Simulation summary

compound, symmetry, case, functional, remark, result
monoclinic Ru₂MoZr₃Si₃, "Cm, monoclinic", "V(Si)× center (next to 1 Mo, 2 Ru and 6 Zr), supercell size: 27 atoms", r2SCAN+D3(BJ), -, density of electronic states g(E) within roughly 0.4 eV on either side of the Fermi level 0.496 states/eV per atom
orthorhombic Fe₂LaPN, "Cmcm, orthorhombic", "Se(P) center, 1 out of 6", DFT (r2SCAN), -, density of electronic states g(E) within roughly 0.4 eV on either side of the Fermi level 0.673 states/eV per atom; spin polarisation in the vicinity of the Fermi level -29.90 %; largest local spin magnetic moment μ_spin 2.521 Bohr magnetons
monoclinic ordered Ba₀.₅Sr₀.₅Bi₂S₆, "C2/m, monoclinic", -, rev-vdW-DF2, doubtful: it includes the strain energy of another functional's geometry, mixing energy relative to BaBi₂S₆ and SrBi₂S₆ in the P3̄1m structure 3.627 meV per atom
ReZrS₄, -, ultrathin sheet, DFT (r2SCAN), -, a 6.778 angstrom; b lattice parameter 11.96 angstrom; thickness between the outermost atoms 3.235 angstrom
rhombohedral ordered Hg₀.₂₅Zn₀.₇₅S₀.₆₂₅Se₀.₃₇₅, "R3m, rhombohedral", "V(S)× center (site 2 of 5), 48-atom supercell, elemental reference states", r2SCAN+rVV10, -, E_form 2.46 eV
tetragonal Cu₃Ag₂ (110), "P4/nmm, tetragonal", 8.1 Å thin film, EAM (force field), -, specific surface energy 1.10 J m⁻²
NiBi, Cmcm, "(100) surface, 3.7 Å film", DFT (r2SCAN), doubtful, density of electronic states g(E) within roughly 0.2 eV on either side of the Fermi level 0.670 states/eV per atom
lithium niobite (LiNbO₂), -, "Co(Nb) center, 25% Co doping", r2SCAN+rVV10, "doubtful: the moment doesn't fit the electron count, so bands are partly filled on this k-mesh", net μ_spin per cell 3.722 Bohr magnetons; largest local spin magnetic moment μ_spin 2.886 Bohr magnetons
tetragonal Ga₂ZnMgSr, "I4̄m2, tetragonal", -, DFT (r2SCAN), -, a 4.405 angstrom; unit cell dimension c 11.29 angstrom
rhombohedral NbHf₂TiC₄ (112̄0), "R3m, rhombohedral", 6.4 Å thin film, HSEsol, -, density of electronic states g(E) within roughly 0.2 eV on either side of the Fermi level 0.316 states/eV per atom
WCl4, C2/m, "Te substituting for Cl (site 1 of 3), 1 in 24", OFR2, doubtful: it includes the strain energy of another functional's geometry, ΔE_sub 1.16 eV
cubic Zn₂IrTa (110), "F4̄3m, cubic", 6.5 Å thin film, rVV10, -, vacuum work function 4.75 eV
BaGaGe, P-6m2, -, DFT (r2SCAN), doubtful: the cell and its end members may not have kept one structure, mixing energy relative to BaGa₂ and BaGe₂ in the P6/mmm structure -85.65 meV per atom
triclinic Zn₂HgSeTe₂, "P1, triclinic", "V(Se)× center (site 1 of 2), 24-atom supercell, elemental reference states", PET-OMat-S (machine-learned potential), -, E_form 1.61 eV
tetragonal Hf₅CN₄ (110), "I4/mmm, tetragonal", 9.0 Å thin film, hybrid DFT (HSE06), -, vacuum work function 2.04 eV
Mg6PtGa2, P31m, "Sn substituting for Mg (13-fold site), 1 in 36", DFT (r2SCAN), doubtful, ΔE_sub 0.35 eV